crystal	space group	method	result
intermetallic TaRu$_3$AlZn	I4/mmm	r2SCAN	volume 14.2 Å³ per atom
intermetallic CaYAgIn	F$\bar{4}$3m	OFR2	density of states within about 0.2 eV of the Fermi level 0.515 states/eV per atom; mean Fermi velocity 5.630 10⁵ m/s